Q: What does r²SCAN give for orthorhombic IrScSb (Pnma, No. 62)?
A: The net magnetic moment μ is 0.0 Bohr magnetons per atom.

Task: estimate the PBEsol result for hexagonal BeMgSi (P-6m2, No. 187).
Answer: net magnetic moment μ 0.0 Bohr magnetons per atom

Q: What does r²SCAN give for rhombohedral RhLiH2 (R-3m, No. 166)?
A: The net magnetic moment μ is 0.0 Bohr magnetons per atom.

Q: What does r²SCAN give for rhombohedral Lu3BO12C3 (R32, No. 155)?
A: The net magnetic moment μ is 0.0 Bohr magnetons per atom.